First-principles data

Q: What does DFT (r2SCAN) give for Ta segregated at the Σ9 (221)[1-10] symmetric tilt grain boundary in fcc Cu (substituting for Cu 3.4 Å from the boundary plane, one solute atom per 0.77 nm²) (remark: this method missed its lab check)?
A: The ΔE_seg (bulk Cu substitutional reference, negative = exothermic segregation) is -0.20 eV.